crystal	symmetry	functional	shortest Yb–Br distance [Å]	shortest Fr–Br distance [Å]
Fr2YbBr4	I4/mmm	r2SCAN+rVV10	2.82	3.63